Calculated properties

Task: estimate the PBEsol ΔSCF on r2SCAN+rVV10 geometries result for a surface Zr atom (bonded to 6 O, and to N of the adsorbate; 1.5 Å below the adsorbate-free surface's top heavy atom; one of 2 alike) beside the adsorbed product of the step O-Zr(C5H5)(NMe2)2* + O3 → O-Zr(NMe2)2(C5H5O3)* (earlier: ZrCp(NMe2)3 binds at O-H and loses NMe2 as HNMe2) on surface-hydroxylated m-ZrO2(-111) (4.5 OH_br/nm²) (θ = 0.75 nm⁻²) (remark: its lab check passed, but had no case like this; its calibration, in a metal, may not carry over; the product may have lower forms; less sure for a transition metal in a compound).
Answer: Zr 3d5/2 BE (vs. E_vac of the adsorbate-free surface, one-point calibration to experiment) 185.68 eV

Q: What does HSE06-D3(BJ)//r2SCAN+rVV10 give for the etch step *AsH + HF(g) → F (on 2 Ga) + *AsH-H (HF splitting its H-F bond) on GaAs(100)-(2×2), ending in As dimers with one H each (A = 1.28 nm² per surface cell) (remark: not checked against measurements)?
A: The binding energy of the reactant on the surface before reaction (negative if bound) is -0.28 eV and the reaction energy from the separated reactants to the product is 0.08 eV.

Q: What does HSE06 ΔSCF on r2SCAN geometries give for an In atom (neighbours O at 2.10, 2.11, 2.15, 2.16, 2.29 and 2.41 Å; nearest metal In at 3.15 Å) in In-Ga-Zn oxide (amorphous, 2:2:1 metal atomic ratio) (undefected host, quenched structure no. 8) (remark: not checked against measurements; a learned potential made the glass)?
A: The In 3d chemical shift in binding energy, referenced to the average of all In sites in the defect-free film is -0.23 eV.

Q: What does harmonic transition-state theory on RPBE//rev-vdW-DF2 give for the reaction chd* → cyclo[CH2CHCHCHCHCH]* + H* on Mo(110) precovered with 10.7 H per nm² (1.12 nm² cell, chd: 1,3-cyclohexadiene) (remark: may be too fast, as any rise to the separated fragments isn't counted)?
A: The log10(k_1/s⁻¹), forward step, T = 200 °C is 11.1, the log10(k_1/s⁻¹), forward step, T = 300 °C is 11.5 and the log10(k_1/s⁻¹), forward step, T = 400 °C is 11.7.

Task: estimate the r²SCAN result for Mn-doped polar orthorhombic ZrO2 (Pca2₁) with Mn on 3.12% of cation sites and charge-compensating vacancies on 1.56% of O sites (stress-free, Zr31MnO63 SQS supercell, one configuration).
Answer: mean static dielectric constant at fixed strain 25.7, static dielectric constant along the long a axis at fixed strain 21.7, ε_b at fixed strain (static) 27.3 and static dielectric constant along the polar c axis at fixed strain 28.1

Q: What does r²SCAN give for N on P's site in zinc-blende BP in F-43m (neutral)?
A: The distance between N and its 4 nearest B neighbours is 1.71 Å and the longitudinal force constant Φ_L(N–B) for the 4 B atoms nearest to N is 2.7 eV/Å².

Task: estimate the r2SCAN-D4//ωB97X-D3(BJ) result for the product complex of the gas-phase oxygen transfer Ir(EtCp) + N2O → IrO(EtCp) + N2 (spin multiplicity 3) (remark: not checked against measurements; strong spin-orbit coupling is left out).
Answer: H − H(separated reactants) at 298 K -369.3 kJ mol⁻¹

Task: estimate the r2SCAN+rVV10 result for F2 adsorbed on α-quartz SiO2(0001) with 9.7 geminal silanols per nm² (coverage 0.70 per nm², intact) (remark: this method missed its lab check; at best metastable, as a reacted form is lower in r2SCAN+rVV10).
Answer: E_ads (negative for stable adsorption) -0.19 eV

Task: estimate the r2SCAN + a Boltzmann size-effect model result for Ca2MgPt2 in Immm, orthorhombic ((100) surface orientation, [010] transport direction, no grain boundaries, purely diffuse surface scattering) (remark: not checked against measurements; its bulk resistivity comes from a calculation that missed its lab check).
Answer: thin-film resistivity at 295 K and 5 nm thickness 16.9 μΩ cm, thin-film resistivity at 295 K and 10 nm thickness 13.1 μΩ cm and thin-film resistivity at 295 K and 20 nm thickness 10.9 μΩ cm

Task: estimate the rev-vdW-DF2 result for Pt_3 adsorbed on 4H-SiC(0001) precovered with 1 ML of H (one atop each topmost Si) (lowest-energy isomer located, incl. any surface reaction) (remark: the same calculation in r2SCAN+rVV10 missed its lab check; it reacts with the surface, and a lower structure may well be missing).
Answer: cluster binding energy per atom vs. separated adatoms on the surface (positive = bound) 0.77 eV and energy per atom relative to the bulk metal 0.93 eV

Task: estimate the GGA-PBEsol result for wurtzite-type GaN with calcium substituted on 16.7% and hafnium on 16.7% of the cation sites (stress-free, Ga32Ca8Hf8N48 SQS supercell, one configuration) (remark: not checked against measurements).
Answer: piezoelectric coupling coefficient k_t^2 6.8 %

Task: estimate the r2SCAN with HSE06 band edges result for Mg on Ce's site in ceria (CeO2) in Fm-3m (remark: such peaks were too low in GaN).
Answer: emission maximum assuming radiative electron capture by a center of charge +1 1.66 eV

Task: estimate the transition-state theory on optB88-vdW//r2SCAN+rVV10 result for HfCl4 adsorbed on a full inhibitor layer of pentanenitrile (bound by BuCN → C5H8N* + ½ H2; 2.7 per nm²) on bare (110) face of tungsten (1.48 nm² surface unit cell, gas-phase pressure of 10 Pa) (remark: not checked against measurements; it binds more strongly between the inhibitors; rates may be too high at low temperature; with estimated vibrations).
Answer: log₁₀ of the equilibrium fractional surface coverage of the undissociated molecule at 250 °C, reactions excluded -7.4

Q: What does transition-state theory on rev-vdW-DF2//r2SCAN+rVV10 give for the reaction [C5H5N]* + Ru(dmbd)(CO)3 → [C5H5N]Ru(dmbd)(CO)2* + CO (Ru(dmbd)(CO)3 = tricarbonyl(2,3-dimethylbutadiene)ruthenium) at a full inhibitor layer of pyridine (bound by pyridine → pyridine*; 2.5 per nm²) on bare (0001) face of ruthenium (1.57 nm² surface unit cell, gas-phase pressure of 10 Pa) (remark: not checked against measurements; from a constrained structure, not a true saddle; with estimated vibrations)?
A: The Arrhenius activation energy E_a with the adsorbed state as initial state, T = 250 °C is 1.64 eV, the common logarithm of the forward reaction rate coefficient (per second, from the adsorbed state) at 250 °C is -4.1, the log10 of the reverse rate constant in s⁻¹ at 250 °C is 9.8 and the log10 of the reactive sticking coefficient at 250 °C is -17.7.

Task: estimate the r2SCAN+rVV10 result for a surface Y atom (bonded to 5 O; 1.4 Å below the adsorbate-free surface's top heavy atom) beside the adsorbed product of the step O-H* + HfCl4 → O-HfCl3* + HCl on hydroxylated bixbyite Y2O3(111) substrate with 3.1 × 10¹⁴ bridging OH groups/cm² (θ = 0.52 nm⁻²) (remark: the product may have lower forms).
Answer: minimum Y–O bond length 2.17 Å and longest Y-O bond distance 2.30 Å

Task: estimate the r2SCAN+rVV10 result for tetragonal (P4mm) KNbO3(001) sandwiched between MoO2-terminated SrMoO3(001) electrodes under short-circuit conditions (17 cation planes thick, ending in KO, cubic perovskite SrMoO3 strained to fit the film, abrupt single-domain model, planes counted from the interface that the polarization points away from) (remark: not checked against measurements).
Answer: cation–anion polar displacement along the film normal in cation plane 13 0.07 Å, cation–anion polar displacement along the film normal in cation plane 14 0.11 Å, cation–anion polar displacement along the film normal in cation plane 15 0.06 Å, cation–anion polar displacement along the film normal in cation plane 16 0.06 Å and cation–anion polar displacement along the film normal in cation plane 17 0.02 Å

Task: estimate the PBE0-D3(BJ)//ωB97X-D3(BJ) result for gaseous CrCp (name: (cyclopentadienyl)chromium).
Answer: IP_vert 6.39 eV and AIE 6.25 eV

Task: estimate the r2SCAN-D4//ωB97X-D3(BJ) result for dissociative electron ionisation of isolated Pb(OH)2 (products: Pb(OH), OH⁺, 2 e⁻) (remark: not checked against measurements).
Answer: E_th (thermochemical, 0 K) 16.36 eV

Q: What does r2SCAN on r2SCAN+rVV10 geometries give for a free-standing (101) film of 6 cation layers cut from polar orthorhombic (Pmn21) HfO2 (indexed on a 3.4 × 5.1 × 3.8 Å cell, 1×2 cell, with 1 × (O²⁻ added on the positive face and O²⁻ taken off on the negative face) per 52 Å² cell) (remark: not checked against measurements; it may have no barrier to the lower form; only metastable)?
A: The ΔE_vac (P+ surface minus P− surface) is 0.54 eV.

Task: estimate the r2SCAN+rVV10 result for SiH2(NEt2)2 adsorbed on TiN(111), with a full layer of NH in the places of the next N (coverage 0.68 per nm², intact) (remark: an idealized termination).
Answer: shortest nonbonded H···H distance between adsorbate and surface 2.01 Å

Task: estimate the r2SCAN-D4//PBE0-D3(BJ) result for the gas-phase reaction MgCl(NCO) → MgCl + NCO (remark: not checked against measurements).
Answer: reaction enthalpy for bond cleavage at 298 K 440.6 kJ mol⁻¹

Task: estimate the B2GP-PLYP-D3(BJ)//ωB97X-D3(BJ) result for the gas-phase dissociative ionization e⁻ + InH(OEt) → In(OEt)⁺ + H + 2 e⁻ (remark: not checked against measurements).
Answer: E_th (thermochemical, 0 K) 9.02 eV

Q: What does HSE06 ΔSCF on r2SCAN geometries give for amorphous In-Ga-Zn oxide (In:Ga:Zn = 1:2:1) (defect-free) (remark: such values missed their lab check; a learned potential made the glass)?
A: The change in the mean binding-energy difference O 1s less In 3d (relative to crystalline In2O3, highest of 4 quenched samples) is 0.18 eV, the run-to-run scatter (1σ, 4 melt-quench runs) of the change in average ΔE_B(O 1s − In 3d) is 0.06 eV, the change in the mean binding-energy difference O 1s less Zn 2p (relative to crystalline ZnO, mean over 4 quenched samples) is -0.21 eV, the change in the mean binding-energy difference O 1s less Zn 2p (relative to crystalline ZnO, lowest of 4 quenched samples) is -0.32 eV, the change in the mean binding-energy difference O 1s less Zn 2p (relative to crystalline ZnO, highest of 4 quenched samples) is -0.13 eV and the run-to-run scatter (1σ, 4 melt-quench runs) of the change in average ΔE_B(O 1s − Zn 2p) is 0.08 eV.

Task: estimate the r2SCAN+rVV10 result for the polar Pca2₁ phase of HfO2 with 6.25 cat.% Si (epitaxial constraint: polar phase (111), biaxial strain -2%, orientation of lowest energy for this phase, 1 SQS, Hf30Si2O64) (remark: not checked against measurements).
Answer: relative energy (polar Pca2_1 film = 0) -0.8 meV per formula unit